Simulation summary

Within r2SCAN meta-GGA, Ho$_{2}$AlSi$_{2}$ in Immm is found to have a superconducting transition temperature for μ* = 0.10 without 4f moments of 0.65 K and a superconducting transition temperature for μ* = 0.16 without 4f moments of 0.00 K. Electrons in CaSnV2O8 in C2/m was studied in HSE06 + spin-orbit coupling, where its thermopower S with 1e+18 carriers/cm³ at 900 K equals -796 μV K⁻¹, its thermopower S with 1e+19 carriers/cm³ at 900 K equals -598 μV K⁻¹, its thermopower S with 1e+20 carriers/cm³ at 900 K equals -399 μV K⁻¹ and its thermopower S with 1e+21 carriers/cm³ at 900 K equals -199 μV K⁻¹. Within r2SCAN + spin-orbit coupling, conduction electrons in MgPSe$_{2}$S in C2/m is found to have a (S²σ/τ)_max at T = 300 K of 18 ×10¹⁰ W/(m K² s), a (S²σ/τ)_max at T = 600 K of 41 ×10¹⁰ W/(m K² s) and a (S²σ/τ)_max at T = 900 K of 61 ×10¹⁰ W/(m K² s). half-Heusler ScNiSb was studied in r2SCAN meta-GGA, where its powder SHG coefficient equals 121 pm/V, its largest nonlinear optical coefficient d with fundamental and second harmonic polarised in the same direction equals 166 pm/V, its refractive index n equals 4.076 and its Miller δ equals 0.032 pm/V. Conduction electrons in Sr$_{3}$Ca$_{3}$As$_{4}$P$_{2}$ in P$\bar{6}$2m was studied in r2SCAN + spin-orbit coupling (remark: The undoped crystal's own electrons and holes change the coefficient by 10 μV/K or more up to 10¹⁸ per cm³ at 600 K and up to 10¹⁹ at 900 K, and the second set's often at heavier doping and lower temperature too. Those values hang on the gap, and on giving electrons and holes the same relaxation time. r2SCAN usually makes a gap too narrow. HSE06 gives these bands a gap of 0.65 eV), where its thermopower S with 1e+18 carriers/cm³ at 900 K equals -195 μV K⁻¹, its thermopower S with 1e+19 carriers/cm³ at 900 K equals -287 μV K⁻¹, its thermopower S with 1e+20 carriers/cm³ at 900 K equals -242 μV K⁻¹ and its thermopower S with 1e+21 carriers/cm³ at 900 K equals -110 μV K⁻¹. Within r2SCAN meta-GGA, Ca$_{5}$In$_{2}$P$_{6}$ in Pbam (for T = 300 K) is found to have a phononic part of the thermal conductivity of 2.9 W m⁻¹ K⁻¹, a lattice contribution to thermal conductivity in the isotopically pure limit of 2.9 W m⁻¹ K⁻¹, a polycrystalline lattice thermal conductivity (100 nm grain size) of 2.0 W m⁻¹ K⁻¹, a thermal diffusivity due to phonons of 1.7 mm²/s, a volumetric specific heat at constant volume of 1.63 MJ/(m³ K) and a heat-capacity-weighted relative anharmonic linewidth (% of phonon frequency) of 1.7. Within r2SCAN meta-GGA, wurtz-stannite Li$_{2}$CdGeO$_{4}$ (for T = 600 K) is found to have an a-axis κ$_{ph}$ within one 100 nm crystallite of 3.7 W m⁻¹ K⁻¹, an intragrain lattice thermal conductivity along b for a grain size of 100 nm of 1.6 W m⁻¹ K⁻¹ and a c-axis lattice thermal conductivity of a single 100 nm grain of 2.2 W m⁻¹ K⁻¹. Within r2SCAN meta-GGA, Na2Ca3Al2F14 in I213 is found to have a powder SHG coefficient of 0.03 pm/V, a largest nonlinear optical coefficient d with fundamental and second harmonic polarised in the same direction of 0.04 pm/V, a refractive index n of 1.406 and a Miller δ of 0.034 pm/V.